When the monoclinic Bi6O8S (100) surface in C2/m is calculated with DFT-r2SCAN, the valence band maximum below the vacuum level is 4.5 eV.
When the orthorhombic HfNb2Re (001) surface in Immm is calculated with DFT-r2SCAN, the specific surface energy is 2.6 J/m².
When CuPt-ordered In0.5Ga0.5P in R3m is calculated with DD-r2SCANH with spin-orbit coupling, the calculated VBM–CBM gap is 1.6 eV. As measured, In0.5Ga0.5P (R3m) has a band gap of 1.85 eV (CuPt-ordered, 298 K, ordered alloy, smallest gap observed).
We ran RPBE on the (100) surface of Sr8Ga7 in P213 and found that its energy of nitrogen adsorption with the revised Perdew–Burke–Ernzerhof (RPBE) functional is -0.74 eV.
We ran DFT-r2SCAN on Er2RuZn3 in R-3m and found that its atomic volume is 18 Å³ per atom.
When Lu2IrIn in Fm-3m is calculated with DFT-r2SCAN, the atomic volume is 21 Å³ per atom.
When tetragonal Ag3SbSe4 in I-42m is calculated with r2SCAN+rVV10, the atomic volume is 27 Å³ per atom.
When the dilute limit of Bi doping in hexagonal Ti4AgC3 in P63/mmc is calculated with DFT-r2SCAN, the Bi solution energy E_sol is -1.08 eV, the E_sol(Bi) at the solubility limit is -0.80 eV and the relaxation volume of the Bi solute is 5.1 Å3.
When the (110) surface of MgTe in F-43m is calculated with DFT-r2SCAN, the specific surface energy is 0.4 J/m².
We ran the study of a defect (r2SCAN+rVV10, against HSE06's band edges) on an iron interstitial in cubic ordered GaSb0.25As0.75 in P-43m and found that its ΔHf of the defect at EF = E_VBM + Eg/2 in its most favorable growth limit is 2.18 eV and its ΔEf of the interstitial (EF at mid-gap, μ of the pure element) is 2.13 eV.
We ran DFT-r2SCAN on rhombohedral Ti4CN3 in R-3m and found that its calculated density is 5.29 g/cc, its decomposition energy (negative if stable) is 11 meV atom⁻¹, its cohesive energy per atom is 6.81 eV atom⁻¹ and its density of states at the Fermi energy is 0.35 per eV per atom.
We ran a hydrogen-like model (on r2SCAN+rVV10's band mass) on a hydrogen interstitial in monoclinic Hg2ZnSe3 in Cc (remark: a hydrogen-like estimate) and found that its EC − ED (HSE06) is 0.00 eV and its depth of the deepest CTL from the closest band edge (HSE06 hybrid functional) is 0.00 eV.